Computed values

We ran r²SCAN+rVV10 on tetrakis(dimethylamido)hafnium adsorbed on a full inhibitor layer of aniline (bound by aniline + OH* → C6H6N* + H2O; 4.6 per nm²), less one molecule per cell, on monoclinic HfO₂(-111) hydroxylated to 2.3 OH/nm² at terminal sites and 2.3 OH/nm² at bridging sites (supercell area of 1.31 nm²) (remark: not checked against measurements) and found that its energy change on adsorption of the intact molecule (negative if bound) is -0.75 eV. We ran rev-vdW-DF2//r²SCAN+rVV10 on the reaction Hf(NMe2)4 → C8H23HfN4* + H* (by C-H scission; Hf(NMe2)4 = tetrakis(dimethylamido)hafnium) on Ru(0001), with a full layer of H in fcc hollows (1.01 nm² cell) (remark: r2SCAN+rVV10 missed its lab check on barriers; from a constrained structure, not a true saddle) and found that its surface reaction barrier starting from the adsorbed state is 1.10 eV and its transition-state energy referenced to the reactants at infinite separation is 0.18 eV. When the reaction N-H* + Hf(MeCp)2Me(OMe) → N-Hf(MeCp)2(OMe)* + CH4 (Hf(MeCp)2Me(OMe) = methoxo(methyl)bis(methylcyclopentadienyl)hafnium) on α-cristobalite SiO₂(101) with a surface NH₂ density of 4.9 nm⁻² (supercell area of 1.63 nm²) is calculated with r²SCAN+rVV10 (remark: the slab has a lower form; the surface is metastable, as it has a lower form), the d_TS(H–C) of the bond formed in the reaction is 1.48 Å, the d_TS(Hf–N) of the bond formed in the reaction is 2.30 Å, the d_TS(N–H) of the bond cleaved in the reaction is 1.22 Å, the d_TS(Hf–C) of the bond cleaved in the reaction is 2.67 Å and the lower bound on the imaginary frequency of the transition state is 1082 cm^-1. We ran r²SCAN+rVV10 on the reaction RuCpEt(CO)2 → Ru(C5H5)(CO)2* + Et* (RuCpEt(CO)2 = dicarbonyl(cyclopentadienyl)(ethyl)ruthenium) at a full inhibitor layer of acetylacetone (enol) (bound by Hacac → C5H7O2* + ½ H2; 3.4 per nm²) on clean TiN(100) surface (supercell area of 1.78 nm²) (remark: not checked against measurements; from a constrained structure, not a true saddle) and found that its transition-state energy referenced to the reactants at infinite separation is 4.34 eV and its inhibitor-induced shift in transition-state energy (inhibited minus uninhibited surface, each at its best site) is 4.67 eV. We ran rev-vdW-DF2//r²SCAN+rVV10 on the reaction MoCl5 → MoCl4(Cl)* + Cl* (in which the surface's Si-Cl bond parts, with what it took from the surface in brackets) on β-phase Si₃N₄ (0001) facet with areal densities [Cl] = 6.0 nm⁻² and [NH] = 6.0 nm⁻² (supercell area of 1.50 nm²) (remark: r2SCAN+rVV10 missed its lab check on barriers) and found that its surface reaction barrier starting from the adsorbed state is 1.72 eV and its transition-state energy referenced to the reactants at infinite separation is 1.38 eV. We ran transition-state theory on optB88-vdW//r²SCAN+rVV10 on the reaction Ru(dmpd)2 → Ru(dmpd)* + dmpd* (Ru(dmpd)2 = bis(2,4-dimethylpentadienyl)ruthenium) at a full inhibitor layer of aniline (bound by aniline → C6H6N* + ½ H2; 5.4 per nm²), less one molecule per cell, on clean copper (111) surface (1.48 nm² surface unit cell, gas-phase pressure of 10 Pa) (remark: not checked against measurements; a surface atom is drawn up, over an unknown barrier; from a constrained structure, not a true saddle; the final products' energy is unknown; the inhibitors move aside, over an unknown barrier; with estimated vibrations) and found that its common logarithm of the net per-site reaction rate in s⁻¹ at 150 °C, competition from other reactions ignored is -29.6, its common logarithm of the net per-site reaction rate in s⁻¹ at 250 °C, competition from other reactions ignored is -24.1 and its common logarithm of the net per-site reaction rate in s⁻¹ at 350 °C, competition from other reactions ignored is -20.3. We ran transition-state theory on r²SCAN+rVV10 on bis(ethylbenzene)molybdenum adsorbed on a full inhibitor layer of butanethiol (bound by BuSH → C4H9S* + ½ H2; 6.1 per nm²) on clean tungsten (110) surface (1.48 nm² surface unit cell, gas-phase pressure of 10 Pa) (remark: not checked against measurements; a structure isn't fully relaxed; with estimated vibrations) and found that its log₁₀ of the equilibrium fractional surface coverage of the undissociated molecule at 250 °C, reactions excluded is -9.9. We ran r²SCAN+rVV10 on MoO2Cl2 adsorbed on pristine NiSi(010) in the Pnma setting, where b is the smallest lattice parameter (supercell area of 1.13 nm²) (remark: a structure isn't fully relaxed; includes a rearrangement of the surface; the adsorbed molecule has a nearly broken bond; the slab has a lower form) and found that its supercell dipole moment change due to adsorption, positive when the positive end points to the vacuum is -0.17 e Å, its adsorption-induced work function change is 0.27 eV, its zero-point energy correction to the adsorption energy is 0.02 eV and its harmonic adsorption entropy at 250 °C and 1 bar is -188 J/(mol K).